Calculations on a Si vacancy near the interface of SiO2 on Si0.75Ge0.25(110) strained to Si (6.7 Å into the Si0.75Ge0.25 from interface 1, at a site bonded to 2 Ge + 2 Si) with DFT (r2SCAN) (remark: one site in one model; one charge is only metastable; the same calculation in HSE06 missed its lab check) yield a trap energy ET − EV for the +1/0 transition, with respect to the Si0.75Ge0.25 valence band of -0.37 eV, a trap energy ET − EV for the -1/-2 transition, with respect to the Si0.75Ge0.25 valence band of 0.62 eV and a trap energy ET − EV for the -2/-3 transition, with respect to the Si0.75Ge0.25 valence band of 1.02 eV.